Task: estimate the DFT (r2SCAN) result for a (001)-oriented surface of CaC2O4 (space group Pmna, No. 53) (top layer CaO, then 2 O).
Answer: tensile surface stress averaged over directions 0.2 N/m

Q: What does DFT (r2SCAN) give for a (01-11)-oriented surface of NbRb2F6 (space group P-3m1, No. 164) (top layer 2 F, then F)?
A: The filled surface states above valence top is 0.13 eV and the tensile surface stress averaged over directions is 0.3 N/m.

Task: estimate the hybrid DFT (HSE06) result for a (010)-oriented surface of Ti2ZrPb3O9 (space group Pmm2, No. 25) (top layer ZrO2, then PbO, from the bulk band edges).
Answer: electron affinity 2.2 eV

Q: What does DFT (r2SCAN) give for a (001)-oriented surface of IrLiB (space group Fddd, No. 70) (top layer half a plane of Li, then Ir)?
A: The work function is 3.5 eV.

Task: estimate the DFT (r2SCAN) result for a (11-20)-oriented surface of SnAgLa3S7 (space group P63, No. 173) (top layer La, then S).
Answer: filled surface states above valence top 0.58 eV, empty surface states below conduction bottom 0.67 eV and tensile surface stress averaged over directions 0.5 N/m

Task: estimate the hybrid DFT (HSE06) result for a (11-1)-oriented surface of ordered CuIn0.5Ga0.5TeSe (space group C2, No. 5) (top layer Cu, then Te, from the bulk band edges).
Answer: electron affinity 4.2 eV

Task: estimate the hybrid DFT (HSE06) result for a (001)-oriented surface of Dy2BaS4 (space group Pnma, No. 62) (top layer S, then BaS, from the bulk band edges) (remark: 4f levels left out).
Answer: ionization energy 6.2 eV

Q: What does hybrid DFT (HSE06) give for Fe on Al's site in alpha-Al2O3 (space group R-3c)?
A: The emission width at 300 K (hole capture at charge -1) is 0.77 eV.